triclinic MgSO3·5H2O in P1
functional: HSE06 hybrid DFT
theoretical minimum direct band gap: 6.49 eV

monoclinic CuNiV2 in P2_1/m
functional: PET-OMat, harmonic, on a structure that the potential relaxed and DFT didn't
minimum optical mode frequency at Γ from a machine-learning force field (MLFF, imaginary modes negative): 16 cm-1
ML-potential frequency of the top Gamma-point phonon excluding the LO shift: 346 cm-1
lowest cell-doubling zone-boundary phonon frequency (MLIP, imaginary modes shown as negative): 8 cm-1
wavenumber of the largest imaginary mode from a machine-learned force field (written as negative, 0 if absent): 0 cm-1
highest phonon wavenumber calculated with a machine-learning force field: 346 cm-1
average vibrational frequency calculated with a machine-learned force field: 195 cm-1

MnFeSe2 in I-42d
functional: HSE06 hybrid DFT
theoretical band gap E_g: 2.69 eV

cubic MnTi3 in Fm-3m
functional: r2SCAN meta-GGA
elastic shear modulus: 52 GPa
Young's modulus of elasticity: 130 GPa

MnCu4Ga in P-3m1
functional: r2SCAN meta-GGA
highest magnetic moment on any atom: 3.66 μB
spontaneous magnetization: 0.00 T
absolute spin polarisation at the Fermi level: 0.00 %
energy of the lowest non-ferromagnetic order relative to the ferromagnetic state: -181 meV per magnetic atom

monoclinic AgLiN2S2Zr2 in Pm
functional: HSE06 hybrid DFT
theoretical band gap E_g: 2.10 eV

orthorhombic FeO6Sc3 in Pcca
functional: r2SCAN+U
volume per atom: 11.5 Å³ per atom

FeAlSb in P4/mbm
functional: r2SCAN+rVV10
volume per atom: 17.6 Å³ per atom